Calculated properties

GGA-PBE predicts that RhTaO4 in I41md has a net magnetization of 0.00 μ_B/atom.
r²SCAN predicts that Lu2ScTe3 in R-3 has a net magnetization of 0.00 μ_B/atom.
r²SCAN+D3 gives calomel (HgCl) a net magnetization of 0.00 μ_B/atom.
r²SCAN predicts that aragonite-type EuCO3 has a net magnetization of 1.40 μ_B/atom.
r²SCAN0 gives Cs3LuCl6 in Fm-3m a net magnetization of 0.00 μ_B/atom.
r²SCAN gives YGa2 in Fd-3m a net magnetization of 0.00 μ_B/atom.
r²SCAN gives RbO3 in Amm2 a net magnetization of 0.00 μ_B/atom.
r²SCAN+rVV10 gives Y3AgRh2Te4 in I-42d a net magnetization of 0.00 μ_B/atom.
r²SCAN predicts that ZnGaZrN3 in R3m has a net magnetization of 0.00 μ_B/atom.
r²SCAN+D4 predicts that GaRhI6 in F222 has a net magnetization of 0.00 μ_B/atom.
r²SCAN+rVV10 predicts that KLuPtHfO6 in R3 has a net magnetization of 0.00 μ_B/atom.
r²SCAN+rVV10 gives Ca4MgSb4 in Cmce a net magnetization of 0.00 μ_B/atom.